## InPd6YGd (P3m1)
LDA+U results
density of states within about 0.4 eV of the Fermi level: 0.375 states/eV per atom
spin polarisation near the Fermi level: 2.63 %
largest spin moment on one atom: 6.916 μB

## Zn2YbAs2 (11-20) surface (P-3m1), film thickness 4.1 Å
hybrid DFT (HSE06) results
calculated band gap: 1.8 eV

## InZn6Cu6 (C2/m), In_{Cu}[0] (site 2 of 2), calculated in a cell of 26 atoms
MS-B86bl results
density of states within about 0.4 eV of the Fermi level: 0.213 states/eV per atom

## Ta3VPt8Ni4 (I222)
PBEsol+DMFT results
largest lasting moment of a d shell in the paramagnet: 0.660 μB
largest instantaneous moment of a d shell: 2.010 μB
mass enhancement of the quasiparticles: 1.334

## WFr2Br6, (111)-oriented film, ~12 Å thick, indexed on the ordered crystal's axes
BEEF-vdW results
work function: 4.1 eV

## Ag5Cu (P-3m1), Pt substituting for Cu, 1 in 4
MACE-MPA-0 (machine-learned potential) results
substitution energy: -0.5 eV

## RuUB4 (010) surface (Cmmm), film thickness 9.3 Å
hybrid DFT (HSE06) results
calculated band gap: 0.0 eV

## IrNb2Si2 (C2/m), Bi_{Si} (next to 1 Ir, 7 Nb and 1 Si), substituted fraction x = 1/12
PET-OMAD-S (machine-learned potential) results
substitution energy: 2.9 eV

## Sr3SiO (001) surface (Pnma), film thickness 7.0 Å
SevenNet-0 (machine-learned potential) results
surface energy: 0.3 J/m2

## Mo3B2 (P4/mbm), Sc_{Mo} (6-fold site), substituted fraction x = 1/18
DFT-LDA results
density of states within about 0.4 eV of the Fermi level: 0.497 states/eV per atom

## PtIr5Sc6 (Cmmm)
r2SCAN+SOC results
energy of formation: -1.1 eV/atom

## TiCs2F6 (Fm-3m)
hybrid DFT (HSE06) results
calculated band gap: 7.4 eV

## La6SbTe3S2 (C2/m), P substituting for S, 1 in 6
BEEF-vdW results
remark: doubtful: it includes the strain energy of another functional's geometry
substitution energy: 0.8 eV

## 211 MAX phase AlHf2C (11-20) surface, film thickness 8.1 Å
r2SCAN+SOC results
work function: 3.2 eV

## MgBa2B2O6 (R-3m), Si_{B}, 25% Si-doped
DFT (r2SCAN) results
net spin moment of the cell: 1 μB
largest spin moment on one atom: 0.179 μB

## Na3ScF6 (P21/c), (001) surface, 12.2 Å film
DFT (r2SCAN) results
ionization energy: 7.9 eV